Calculated properties

Q: What does GGA-PBEsol give for the neutral Hf vacancy in ordered Hf<sub>0.5</sub>Zr<sub>0.5</sub>O<sub>2</sub> (No. 7) (cell size N<sub>atoms</sub> = 24) (remark: doubtful: the moment doesn't fit the electron count, so bands are partly filled on this k-mesh)?
A: The total magnetic moment per cell is 2.781 Bohr magnetons and the largest single-site spin moment (m<sub>max</sub>) is 0.459 Bohr magnetons.

Q: What does WC give for the neutral F vacancy (next to 2 Mn and 1 Ni) in F<sub>4</sub>MnNi (No. 65) (cell size N<sub>atoms</sub> = 24)?
A: The total magnetic moment per cell is 13 Bohr magnetons and the largest single-site spin moment (m<sub>max</sub>) is 4.545 Bohr magnetons.

Task: estimate the GGA-PBE result for a Br-on-S substitution in MnS (No. 166) (1 out of 14) (remark: doubtful).
Answer: total magnetic moment per cell 0.000 Bohr magnetons and largest single-site spin moment (m<sub>max</sub>) 4.046 Bohr magnetons

Q: What does PBEsol+D3(BJ) give for the neutral Cd vacancy (site 1 of 5) in ordered CdS<sub>0.6</sub>Se<sub>0.4</sub> (No. 8) (cell size N<sub>atoms</sub> = 30) (remark: doubtful)?
A: The total magnetic moment per cell is 0.398 Bohr magnetons and the largest single-site spin moment (m<sub>max</sub>) is 0.096 Bohr magnetons.

Task: estimate the LDA result for an As-on-Te substitution (site 1 of 3) in ordered WSe<sub>0.5</sub>Te<sub>1.5</sub> (No. 156) (As doping level: 8.33%) (remark: doubtful: the moment doesn't fit the electron count, so bands are partly filled on this k-mesh).
Answer: total magnetic moment per cell 0.624 Bohr magnetons and largest single-site spin moment (m<sub>max</sub>) 0.080 Bohr magnetons

Q: What does GGA-PBEsol give for a neutral Cu interstitial defect in GaN<sub>5</sub>Sr<sub>6</sub> (No. 193) (cell size N<sub>atoms</sub> = 24) (remark: doubtful)?
A: The total magnetic moment per cell is 0.171 Bohr magnetons and the largest single-site spin moment (m<sub>max</sub>) is 0.035 Bohr magnetons.

Task: estimate the LDA result for the neutral Li vacancy (site 3 of 3) in AgCl<sub>6</sub>Li<sub>5</sub> (No. 12) (cell size N<sub>atoms</sub> = 24) (remark: doubtful: the moment doesn't fit the electron count, so bands are partly filled on this k-mesh).
Answer: total magnetic moment per cell 0.898 Bohr magnetons and largest single-site spin moment (m<sub>max</sub>) 0.188 Bohr magnetons

Task: estimate the SCAN result for a Cr-on-Sn substitution in Cd<sub>2</sub>GeO<sub>8</sub>Sn<sub>2</sub> (No. 2) (1 out of 4) (remark: doubtful: the run may have ended in a false, metastable or unconverged electronic or spin state).
Answer: total magnetic moment per cell 0.000 Bohr magnetons and largest single-site spin moment (m<sub>max</sub>) 0.102 Bohr magnetons

Q: What does r2SCAN+rVV10 give for a Hg-on-In substitution (site 1 of 3) in ordered In<sub>0.75</sub>Ga<sub>0.25</sub>S (No. 156) (1 out of 12) (remark: doubtful)?
A: The total magnetic moment per cell is 0.443 Bohr magnetons and the largest single-site spin moment (m<sub>max</sub>) is 0.029 Bohr magnetons.

Q: What does GGA-PBEsol give for a neutral Ge vacancy (site 2 of 3) in Ge3Si3N8 (Pm) (28-atom cell) (remark: doubtful: the moment doesn't fit the electron count, so bands are partly filled on this k-mesh)?
A: The total magnetic moment per cell is 3.818 Bohr magnetons and the largest single-site spin moment (m<sub>max</sub>) is 0.333 Bohr magnetons.

Task: estimate the GGA-PBEsol result for the neutral Li vacancy in Ag<sub>3</sub>LiO<sub>2</sub> (No. 72) (cell size N<sub>atoms</sub> = 24) (remark: doubtful).
Answer: total magnetic moment per cell 0.124 Bohr magnetons and largest single-site spin moment (m<sub>max</sub>) 0.011 Bohr magnetons

Task: estimate the WC result for a Br-on-S substitution (6-fold site) in CrCuS<sub>2</sub> (No. 160) (1 out of 14) (remark: doubtful: the moment doesn't fit the electron count, so bands are partly filled on this k-mesh).
Answer: total magnetic moment per cell 21.48 Bohr magnetons and largest single-site spin moment (m<sub>max</sub>) 2.788 Bohr magnetons

Task: estimate the revPBE+D3(BJ) result for the neutral As vacancy in AlAs<sub>2</sub>B (No. 115) (cell size N<sub>atoms</sub> = 32).
Answer: total magnetic moment per cell 0.999 Bohr magnetons and largest single-site spin moment (m<sub>max</sub>) 0.153 Bohr magnetons

Q: What does r²SCAN give for a neutral F interstitial defect in Nb<sub>2</sub>O<sub>5</sub> (No. 55) (cell size N<sub>atoms</sub> = 28)?
A: The total magnetic moment per cell is 1 Bohr magnetons and the largest single-site spin moment (m<sub>max</sub>) is 0.807 Bohr magnetons.

Q: What does GGA-PBE give for I substituting for S in a sheet of InS (1 in 18) (remark: doubtful)?
A: The total magnetic moment per cell is 0.500 Bohr magnetons and the largest single-site spin moment (m<sub>max</sub>) is 0.056 Bohr magnetons.

Task: estimate the GGA-PBEsol result for a Zr-on-Y substitution in AlO<sub>3</sub>Y (No. 155) (1 out of 8).
Answer: total magnetic moment per cell 0.998 Bohr magnetons and largest single-site spin moment (m<sub>max</sub>) 0.476 Bohr magnetons

Q: What does GGA-PBEsol give for a Zn-on-Al substitution (site 1 of 3) in ordered Ga<sub>0.5</sub>Al<sub>1.5</sub>O<sub>3</sub> (No. 146) (1 out of 12)?
A: The total magnetic moment per cell is 0.999 Bohr magnetons and the largest single-site spin moment (m<sub>max</sub>) is 0.116 Bohr magnetons.

Task: estimate the PBE+U result for a neutral native Ti interstitial in ordered Zr<sub>0.25</sub>Ti<sub>0.75</sub>O<sub>2</sub> (No. 6) (cell size N<sub>atoms</sub> = 24).
Answer: total magnetic moment per cell 2 Bohr magnetons and largest single-site spin moment (m<sub>max</sub>) 0.939 Bohr magnetons

Task: estimate the PBE+D3(BJ) result for an Al-on-Sn substitution in CdO<sub>3</sub>Sn (No. 155) (1 out of 6).
Answer: total magnetic moment per cell 0.999 Bohr magnetons and largest single-site spin moment (m<sub>max</sub>) 0.136 Bohr magnetons

Task: estimate the GGA-PBEsol result for Fe substituting for Zn in MgZnO2 (P3m1) (1 in 9) (remark: doubtful: the moment doesn't fit the electron count, so bands are partly filled on this k-mesh).
Answer: total magnetic moment per cell 4.175 Bohr magnetons and largest single-site spin moment (m<sub>max</sub>) 3.563 Bohr magnetons

Q: What does PBE+D3(BJ) give for a neutral H interstitial defect in ordered GaSe<sub>0.875</sub>S<sub>0.125</sub> (No. 156) (cell size N<sub>atoms</sub> = 48) (remark: doubtful)?
A: The total magnetic moment per cell is 0.250 Bohr magnetons and the largest single-site spin moment (m<sub>max</sub>) is 0.036 Bohr magnetons.

Task: estimate the GGA-PBE result for Sb substituting for Te in a sheet of InTeI (12.5% Sb) (remark: doubtful).
Answer: total magnetic moment per cell 1 Bohr magnetons

Q: What does GGA-PBEsol give for the neutral As vacancy (site 2 of 3) in Al<sub>3</sub>As<sub>3</sub>Ga<sub>2</sub>P<sub>2</sub> (No. 8) (cell size N<sub>atoms</sub> = 30)?
A: The total magnetic moment per cell is 0.990 Bohr magnetons and the largest single-site spin moment (m<sub>max</sub>) is 0.152 Bohr magnetons.

Q: What does LDA give for As on a lattice site in S (No. 152) (biaxial ε<sub>∥</sub> = +1.5% on (0001), doping level 1/24)?
A: The total magnetic moment per cell is 1 Bohr magnetons and the largest single-site spin moment (m<sub>max</sub>) is 0.251 Bohr magnetons.